formula & symmetry & theory & result \\
\hline
C₅H₄N₂O₃S₂ & No. 2 & r2SCAN+rVV10 & nearest neighbours (H–N) 1.01 Å; nearest neighbours (C–O) 1.22 Å; nearest neighbours (C–C) 1.37 Å; nearest neighbours (C–S) 1.73 Å \\
NbCoSn & F-43m & r2SCAN meta-GGA & nearest neighbours (Co–Sn) 2.57 Å; nearest neighbours (Nb–Co) 2.57 Å \\
LaAlGe₂ & No. 164 & r2SCAN meta-GGA & nearest neighbours (Ge–Ge) 2.50 Å; nearest neighbours (Al–Ge) 2.57 Å; nearest neighbours (La–Ge) 3.18 Å \\
YHfRh2 & P4/mmm & r2SCAN meta-GGA & nearest neighbours (Hf–Rh) 2.88 Å; nearest neighbours (Y–Rh) 2.88 Å \\